Calculated properties

Formula & Space group & System & Functional & Remark & Result & measured \\
\hline
HfNb$_3$WC$_5$ & R3m, rhombohedral & Zr$_\text{W}$ center, on 1 of 4 sublattice sites & DFT-PBEsol & - & substitution energy E$_{sub}$ -2.46 eV & - \\
NbMo$_7$ & P4/mmm, tetragonal & W$_\text{Nb}$ center, on 1 of 4 sublattice sites & mTASK & - & density of states within about 0.4 eV of the Fermi energy 0.481 states/eV per atom & - \\
B2 PdAl & Pm-3m, cubic & Sn$_\text{Pd}$ center, Sn doping level: 12.5% & DFT-HSE06 & - & density of states within about 0.4 eV of the Fermi energy 0.192 states/eV per atom & - \\
Ru$_3$CoNi$_2$Al$_6$ & I4/mmm, tetragonal & neutral Co$_\text{Ru}$ center (site 2 of 2), supercell size: 24 atoms, reference: pure elements & DFT (LDA) & doubtful: it includes the strain energy of another functional's geometry & ΔE$_f$ 0.26 eV & - \\
Ti$_2$RhC(11-20) slab & R-3m, rhombohedral & 7.4 Å thin film & r²SCAN+SOC & - & density of states within about 0.2 eV of the Fermi energy 0.693 states/eV per atom & - \\
Sc$_2$GeSe$_4$ & R3m, rhombohedral & - & DFT-HSE06 & - & calculated largest energy gap near the Fermi level 0.393 eV; calculated energy gap between occupied and unoccupied states 0.393 eV & - \\
NiGe$_2$ & Fm-3m, cubic & - & DFT-r2SCAN & - & volume 15.3 Å³ per atom & - \\
Hf$_3$TiTe$_8$ & - & Bi$_\text{Te}$ center (next to 3 Hf) in a sheet, on 1 of 24 sublattice sites & DFT-HSE06 & - & calculated energy gap between occupied and unoccupied states 0.000 eV & - \\
Ta$_3$Al$_2$C & P4$_1$32, cubic & Rh$_\text{Al}$ center, on 1 of 8 sublattice sites & PBEsol0 & - & calculated energy gap between occupied and unoccupied states 0.027 eV & - \\
LaAlGe$_2$ & P-3m1, trigonal & - & DFT (LDA) & - & density of states within about 0.4 eV of the Fermi energy 0.324 states/eV per atom & - \\
Hf$_2$C & Fd-3m, cubic & - & DFT-HSE06 & - & calculated energy gap between occupied and unoccupied states 0.173 eV & - \\
TaW$_3$S$_7$Se & Pm, monoclinic & neutral Se$_\text{W}$ center (next to 5 S and 1 Se), supercell of 24 atoms & r²SCAN+D3(BJ) & - & density of states within about 0.4 eV of the Fermi energy 0.344 states/eV per atom & - \\
WMo$_4$Se$_{10}$ & Cm, monoclinic & two-dimensional structure, number of layers: 1 & r²SCAN+D3(BJ) & - & calculated electronic band gap 1.57 eV & bulk Mo0.8W0.2Se2 (alloy, P63/mmc): smallest direct gap = 1.55 eV (single crystal, 300 K, A exciton transition energy, exciton binding not added, piezoreflectance) \\
stannite Cu2CdSnSe4 & I-42m & Te substituting for Se, 1 in 16 & DFT-PBEsol & - & substitution energy E$_{sub}$ 0.44 eV & - \\
AcZnPO & P4/nmm & (100) surface, 18.3 Å film & DFT-HSE06 & - & calculated direct band gap 1.642 eV & - \\
zircon-type YbVO$_4$ & - & - & DFT-HSE06 & doubtful: the run may have ended in a false, metastable or unconverged electronic or spin state & density of states within about 0.4 eV of the Fermi energy 0.433 states/eV per atom; spin polarization around the Fermi energy -100 % & - \\